compound & method & remark & result \\
\hline
monolayer WS2 on NbS2 & r²SCAN+rVV10 with HSE06 band edges & this method failed a lab check: a barrier's change between two contacts, against spectra & n-type SBH 1.97 eV; p-type SBH 0.0948 eV \\
tetragonal TiH₂ (101)/orthorhombic AlGaN₂ (010) [wurtzite (10-10)] stack & r²SCAN+rVV10 & - & shortest interatomic distance across the interface 2.11 angstrom; interface dipole barrier -0.00610 eV \\